First-principles data

We ran DD-PBE0 on HSE06 geometries on a copper-for-germanium substitution (CuGe) in rutile germanium(IV) oxide [P42/mnm] (charge -1, spin 1, about D2h symmetry, nucleus: Ge with 6 O at 1.84 to 1.92 Å, 2.85 Å from the atom with the most spin, mean of 2 alike) and found that its germanium-73 quadrupole coupling constant (QCC) is -24.3 MHz and its site spin magnetisation (Voronoi-cell integration) is -0.001 electrons.